When orthorhombic Ba$_{2}$BeNpSe$_{5}$ (space group No. 36) is calculated with r2SCAN+rVV10, the sizes of spin moments (with spin-orbit coupling, Np) is 2.87 μB.